Computed values

α-cristobalite SiO<sub>2</sub>(101) at a hydroxyl coverage of 4.9 nm⁻² (one OH per silanol Si), reaction O-SiH(OH)2* + H2O → O-Si(OH)3* + H2 (co-reactant's ligand exchange; following O-H* + SiH(NMe2)3 → O-SiH(NMe2)2* + HNMe2 and then O-SiH(NMe2)2* + H2O → O-SiH(NMe2)(OH)* + HNMe2 and then O-SiH(NMe2)(OH)* + H2O → O-SiH(OH)2* + HNMe2; the grafted Si is bonded to one O of the surface), A<sub>cell</sub> = 1.63 nm²; r2SCAN+rVV10; zero-point correction to the activation barrier (from the adsorbed state) -0.17 eV; zero-point correction to the transition-state energy (relative to the separated reactants) -0.06 eV; zero-point correction to the adsorption energy before reaction 0.11 eV; zero-point correction to the reaction energy (from the separated reactants to the separated products) -0.17 eV
Si0.5Ge0.5(100)-(2×1), with one H on each dimer atom, etch step (*Si)2(*SiH)GeH → the surface without it + GeH2(g) (GeH2 leaving, with its neighbour's H), at the Ge that starts bonded to H at 1.54, Si at 2.40, Si at 2.41 and Si at 2.44 Å, whose 2.41 Å bond breaks, whose 2.40 Å bond breaks, whose 2.44 Å bond breaks, 1.22 nm² cell; r2SCAN+rVV10 (remark: one random arrangement of the alloy; the saddle covers only part of the step); zero-point correction to the activation barrier -0.07 eV